The band of the bend of OH bonded to Si (mixed with the Si-O stretch of OH bonded to Si; the higher in wavenumber of 2 such; one mode per cell) at the reacting site after the step Hf-O-H* + SiCl4 → Hf-O-SiCl3* + HCl (earlier: HfCl4 binds at O-H and loses Cl as HCl, then H2O replaces the grafted group's Cl with OH, releasing HCl (three times)) on hydroxylated (101) face of α-cristobalite SiO2 with 4.9 OH nm⁻² present as single silanols (cell covering 1.6 square nanometres) was studied in rev-vdW-DF2 (remark: such values missed their lab check in r2SCAN+rVV10; the product may have lower forms), where its harm. freq. equals 1014 cm-1.